Within HSE06, Nb2AuAl3 (space group R-3m) is found to have a calculated band gap of 0.00 eV.

Within vdW-DF2, NaLiPb2Cl6 (space group R3) is found to have a calculated band gap of 3.80 eV.

Within GW (G0W0 from r²SCAN), Sr2NaO2I (space group R-3m) is found to have a calculated band gap of 3.40 eV.

NaHgSe (space group C2/m) was studied in PBEsol, where its calculated band gap equals 1.19 eV.

Within r2SCAN, InPd6Te (space group P4/mmm) (-1% uniaxial strain along [110]) is found to have a calculated band gap of 0.00 eV.

SiSn (space group Pnnm) was studied in HSE06, where its calculated band gap equals 1.01 eV.

Within HSE06, Ga3Al3Sb2PAs3 (space group Cm) (+3% uniaxial strain along [100]) is found to have a calculated band gap of 1.49 eV.

SrI2 (space group P63/mmc) was studied in vdW-DF3-opt2, where its calculated band gap equals 1.79 eV.